Calculated properties

Compound; Space group; System; Method; Result
Cs2RbKHf2Mo2N8; P21; temperature: 300; r²SCAN; "highest principal lattice thermal conductivity (LTC) at 300 K from an r2SCAN phonon BTE calculation 0.91 W m⁻¹ K⁻¹; direction-averaged phonon thermal conductivity of the isotopically pure crystal at 300 K from the Boltzmann transport equation with r2SCAN 0.88 W m⁻¹ K⁻¹; four-phonon contribution to the total scattering rate of heat-carrying phonons at 300 K (BTE, r2SCAN) 26.9 %; phonon MFP at 50% of cumulative κL at 300 K from the Boltzmann transport equation with r2SCAN 5.1 nm; lattice thermal conductivity along the a axis at 300 K from the Boltzmann transport equation with r2SCAN 0.90 W m⁻¹ K⁻¹; lattice thermal cond. κ_latt ∥ b (T = 300 K, r2SCAN, Boltzmann eq.) 0.86 W m⁻¹ K⁻¹"
ZnBeTe2; I-42d, no. 122; temperature: 300; r2SCAN+rVV10; "highest principal lattice thermal conductivity (LTC) at 300 K from an r2SCAN phonon BTE calculation 17.21 W m⁻¹ K⁻¹; direction-averaged phonon thermal conductivity of the isotopically pure crystal at 300 K from the Boltzmann transport equation with r2SCAN 17.78 W m⁻¹ K⁻¹; four-phonon contribution to the total scattering rate of heat-carrying phonons at 300 K (BTE, r2SCAN) 9.4 %; phonon MFP at 50% of cumulative κL at 300 K from the Boltzmann transport equation with r2SCAN 205.1 nm; lattice thermal conductivity along the a axis at 300 K from the Boltzmann transport equation with r2SCAN 17.21 W m⁻¹ K⁻¹; lattice thermal cond. κ_latt ∥ b (T = 300 K, r2SCAN, Boltzmann eq.) 17.21 W m⁻¹ K⁻¹"
Cu2SiO3; Cmc21; -; r²SCAN; highest principal lattice thermal conductivity (LTC) at 300 K from an r2SCAN phonon BTE calculation 4.68 W m⁻¹ K⁻¹
MnSiB; I4mm, no. 107; temperature: 300, grain: 20; r²SCAN; "highest principal lattice thermal conductivity (LTC) at 300 K from an r2SCAN phonon BTE calculation 39.71 W m⁻¹ K⁻¹; direction-averaged phonon thermal conductivity of the isotopically pure crystal at 300 K from the Boltzmann transport equation with r2SCAN 37.03 W m⁻¹ K⁻¹; four-phonon contribution to the total scattering rate of heat-carrying phonons at 300 K (BTE, r2SCAN) 5.0 %; phonon MFP at 50% of cumulative κL at 300 K from the Boltzmann transport equation with r2SCAN 37.2 nm; lattice thermal conductivity along the a axis at 300 K from the Boltzmann transport equation with r2SCAN 39.71 W m⁻¹ K⁻¹; lattice thermal cond. κ_latt ∥ b (T = 300 K, r2SCAN, Boltzmann eq.) 39.71 W m⁻¹ K⁻¹"